We ran DFT-HSE06 on MnCaSe2 (manganese calcium selenide) (R-3m) (remark: not the ground state) and found that its total magnetic moment per atom is 1.25 μ_B/atom.
We ran WC on MnSn2 intermetallic (I4/mcm) and found that its total magnetic moment per atom is 0.83 μ_B/atom.
We ran HISS on Rh3CoGa2 (P2/m) and found that its total magnetic moment per atom is 0.49 μ_B/atom.
We ran SCAN on NiIr7 intermetallic (Fm-3m) and found that its total magnetic moment per atom is 0.31 μ_B/atom.
We ran PBEsol+SOC on Mn2CoZn intermetallic (P4mm) and found that its total magnetic moment per atom is 1.67 μ_B/atom.
When TlMoOCl4 (C2) is calculated with DFT-r2SCAN, the total magnetic moment per atom is 0.14 μ_B/atom.
When MnAs2 (manganese arsenide) (Pnnm) is calculated with PBEsol+SOC, the total magnetic moment per atom is 0.33 μ_B/atom.
When Rh2Fe3 intermetallic (I4/mmm) is calculated with SOGGA, the total magnetic moment per atom is 2.14 μ_B/atom. Measurements on Fe0.6Rh0.4 (alloy) find a saturation moment per atom of 2.26 μB (0 K).
When CoNiMn2 intermetallic (P4/mmm) is calculated with DFT (LDA), the total magnetic moment per atom is 2.15 μ_B/atom.
When VCsSSe2 (P-1) is calculated with DFT-r2SCAN, the total magnetic moment per atom is 0.20 μ_B/atom.
When MnCo2Ge (Fm-3m) (at 2.5 GPa) is calculated with DFT-HSE06, the total magnetic moment per atom is 1.34 μ_B/atom. As measured, MnCo2Ge (L21, Fm-3m) at ambient pressure has a saturation moment per atom of 1.28 μB (spontaneous magnetisation at 4.2 or 5 K).
When ZnMnO3 (R-3) is calculated with PBEsol+SOC, the total magnetic moment per atom is 0.60 μ_B/atom.
When TiCo4Au (F-43m) is calculated with DFT-PBEsol (remark: doubtful), the total magnetic moment per atom is 0.76 μ_B/atom.
When CuAlGaO4 (copper aluminum gallium oxide) (Imma) is calculated with SOGGA, the total magnetic moment per atom is 0.14 μ_B/atom.
When Zr3MnO (zirconium manganese oxide) (Pm-3m) (uniaxial strain ε = -3% along [110]) is calculated with DFT-PBEsol, the total magnetic moment per atom is 0.52 μ_B/atom.
We ran LDA+U on La2InFeO6 (R-3) (remark: not the ground state) and found that its total magnetic moment per atom is 0.50 μ_B/atom.
When NaRuF6 (sodium ruthenium fluoride) (R-3) (biaxial ε_∥ = +0.5%, (0001) plane) is calculated with DFT-r2SCAN, the total magnetic moment per atom is 0.38 μ_B/atom.
We ran DFT-r2SCAN on CaCo2P2 (I4/mmm) and found that its total magnetic moment per atom is 0.28 μ_B/atom.
When CrCo2 intermetallic (Immm) is calculated with DFT-PBEsol, the total magnetic moment per atom is 0.29 μ_B/atom.
When MnHfF6 (manganese hafnium fluoride) (Fm-3m) is calculated with DFT-r2SCAN, the total magnetic moment per atom is 0.62 μ_B/atom.
We ran AM05 on Mn6InGaC2 (manganese indium gallium carbide) (Fm-3m) (uniaxial strain ε = +2% along [001]) and found that its total magnetic moment per atom is 1.60 μ_B/atom.
We ran DFT-r2SCAN on Pd4NiAu (P4/mmm) (remark: doubtful) and found that its total magnetic moment per atom is 0.34 μ_B/atom.
When KNdTe2 (potassium neodymium telluride) (R-3m) is calculated with BEEF-vdW, the total magnetic moment per atom is 0.75 μ_B/atom.
When MnGa (P213) is calculated with SOGGA, the total magnetic moment per atom is 1.01 μ_B/atom.